Formula, System, Theory, Remark, Result
glassy InGaZnO4, "reaction Ga-O + H2O → Ga-OH + H-O of one molecule with one Ga-O bond, at one 2.13 Å bond picked for a low transition state, with the attacked Ga bonded to 5 O, and the leaving O to 2 Zn, 1 In and 1 Ga at angles of 93°, 121° and 129° to the bond, before the molecule comes", r2SCAN+rVV10, a learned potential made the glass, Bader charge on Ga at the site of attack 1.94 e; net atomic charge of the leaving O from Bader analysis -1.26 e
glassy Ga2O3, "reaction Ga-O + H2 → Ga-H + H-O of one molecule with one Ga-O bond, at one 1.87 Å bond picked as typical, with the attacked Ga bonded to 4 O, and the leaving O to 3 Ga at angles of 111° and 121° to the bond, at the transition state", r2SCAN+rVV10, a learned potential made the glass; other bonds change too; reducing the cations instead may be far more favourable, Bader charge on Ga at the site of attack 1.86 e; net atomic charge of the leaving O from Bader analysis -1.23 e; net Bader charge on the reacting molecule's attacking H -0.33 e; partial charge (Bader) on the transferred H 0.32 e